Task: estimate the r2SCAN+rVV10 result for the ligand transfer F* + SiI(CH3)3 → I* + SiF(CH3)3, which hands I to a top Zn atom (originally bonded to 4 F and 1 O) on fluorinated wz-ZnO(10-10), 11.9 F nm⁻² (A = 1.34 nm² per surface cell) (remark: the surface is metastable, as it has a lower form).
Answer: iodine-zinc distance in the transition-state geometry, for the bond that forms 2.80 Å, silicon-fluorine distance in the transition-state geometry, for the bond that forms 2.19 Å, r(Si-I) at the TS, bond broken 2.83 Å, r(F-Zn) at the TS, bond broken 2.01 Å and lower bound for the TS imaginary mode (magnitude) 147 cm^-1